DFT results

Ta8Nb5 (space group P-1), neutral Nb-on-Ta antisite (site 4 of 4), 26-atom cell / r2SCAN / average outward relaxation of the first-neighbor shell around the defect: 0.003 angstrom / max. displacement of host atoms: 0.024 angstrom
Ga3Al3As4Sb2 (space group P3m1), neutral As-on-Sb antisite (next to 3 Al and 1 Ga), 48-atom cell / PBEsol / average outward relaxation of the first-neighbor shell around the defect: -0.135 angstrom / max. displacement of host atoms: 0.151 angstrom
In2Ni4LaCa (space group No. 25), neutral La-site vacancy (V_{La}), simulation box of 32 atoms / r2SCAN / average outward relaxation of the first-neighbor shell around the defect: -0.201 angstrom / max. displacement of host atoms: 0.328 angstrom
Sn4S3Se2Te3 (space group No. 156), neutral S-on-Sn antisite (S_{Sn}) (site 2 of 4), simulation box of 36 atoms / r2SCAN+D3(BJ) / average outward relaxation of the first-neighbor shell around the defect: 0.033 angstrom / max. displacement of host atoms: 0.255 angstrom
Ga3Y (space group No. 12), neutral Y-on-Ga antisite (Y_{Ga}) (10-fold site), simulation box of 36 atoms / r2SCAN / average outward relaxation of the first-neighbor shell around the defect: 0.105 angstrom / max. displacement of host atoms: 0.399 angstrom
KNaPdS2 (space group Cmc21), neutral Na vacancy, 50-atom cell / r2SCAN / average outward relaxation of the first-neighbor shell around the defect: 0.110 angstrom / max. displacement of host atoms: 0.241 angstrom
Al2Mo3NbC2 (space group No. 156), neutral C-site vacancy (V_{C}) (next to 6 Mo), simulation box of 32 atoms / r2SCAN / average outward relaxation of the first-neighbor shell around the defect: -0.116 angstrom / max. displacement of host atoms: 0.123 angstrom
MoTi2C2Si (space group No. 186), neutral Si-on-C antisite (Si_{C}) (next to 3 Mo and 3 Ti), simulation box of 48 atoms / r2SCAN / average outward relaxation of the first-neighbor shell around the defect: 0.182 angstrom / max. displacement of host atoms: 0.222 angstrom